First-principles data

Ba5Bi2O10 in No. 9
functional: DFT (r2SCAN)
electron mass (at 2° from the normal to the ab plane): 0.63 m_e
electron mass (along b): 0.80 m_e
electron mass (at 2° from a): 0.82 m_e

CaB8O11(OH)4 in P21
functional: DFT (r2SCAN)
electron mass (along b): 0.58 m_e
electron mass (at 6° from a): 0.69 m_e
electron mass (at 6° from the normal to the ab plane): 0.74 m_e

Cs2GeTeS2 in No. 12
functional: r2SCAN+rVV10
electron mass (along c): 1.4 m_e
electron mass (normal to the bc plane): 3.0 m_e
electron mass (along b): 3.5 m_e

Bi2Se2ICl in P3m1
functional: r2SCAN+rVV10
electron mass (in the ab plane): 0.27 m_e
electron mass (along c): 20 m_e